Simulation summary

crystal  case  theory  remark  quadrupole coupling C_Q of ¹⁷O [MHz]  field-gradient asymmetry η
low-density amorphous InGaZnO$_4$ (4.75 g/cm³)  O atom (bonded to 3 In; 3.28 Å from the defect) at interstitial H (charge -1; as a hydroxyl; nearest metals Zn at 2.4 Å, Zn at 2.4 Å, Zn at 2.5 Å, Zn at 2.5 Å and Ga at 2.6 Å)  r2SCAN meta-GGA  such values missed their lab check; a learned potential made the glass; it may ionize in a larger cell; metals trap two of the electrons, and in HSE06 such forms are almost never as stable as charge +1  3.99  0.50